Computed values

crystal; symmetry; system; functional; remark; result
Zr3Ir4; R-3; Au-on-Ir substitution (14-fold site), 1 in 16; DFT (r2SCAN); -; "lattice parameter a 12.33 Å; cell parameter along the c axis 5.586 Å; ⟨dNN⟩ (dopant site, 14-fold coordination) 3.018 Å; change in cell volume per atom 0.656 %"
MgSc2Ir; Fm-3m; (110) surface, 11.7 Å film; BLYP; doubtful: it includes the strain energy of another functional's geometry; E_surf 0.88 J m⁻²
Ni12AlSi3; P4/mmm; Pt-on-Ni substitution (site 3 of 5), 4.17% Pt; DFT (r2SCAN); -; "lattice parameter a 3.500 Å; cell parameter along the c axis 14.01 Å; ⟨dNN⟩ (dopant site, 12-fold coordination) 2.515 Å; change in cell volume per atom 1.910 %"
Ca5Pd2; P-1; Ta-on-Ca substitution (4-fold site), 1 in 20; DFT-PBEsol; -; average DOS within approximately ±0.4 eV of the Fermi level 0.731 states/eV per atom
wurtzite MgTe; P63mc; Sr substituting for Mg, 1 in 24; DFT (r2SCAN); -; "lattice parameter a 4.615 Å; cell parameter along the c axis 7.453 Å; ⟨dNN⟩ (dopant site, 4-fold coordination) 3.167 Å; change in cell volume per atom 1.657 %"
Ti3NbC2N2; Pm; Sb substituting for Nb (next to 4 C and 2 N), 1 in 4; DFT (r2SCAN); -; average DOS within approximately ±0.4 eV of the Fermi level 0.359 states/eV per atom
Bi4Ta2O11; P-1; -; HISS; -; "computed max. energy gap near EF 4.660 eV; computed energy of the lowest unoccupied state relative to the highest occupied state 4.660 eV"
3R-silver aluminum oxide; -; vanadium-on-Ag substitution, 1 in 7; revTPSS; doubtful: the moment doesn't fit the electron count, so bands are partly filled on this k-mesh; "net magnetic moment of the simulation cell (spin only) 3.808 μB; maximum spin magnetic moment on a single atom 2.612 μB"